With DFT-r2SCAN, we obtain for Ta5Ti3C4 (space group Cm) (remark: doubtful: the cell and its end members may not have kept one structure) a mixing energy relative to Ti$_2$C and Ta$_2$C in the P-3m1 structure of 2.055 meV atom⁻¹.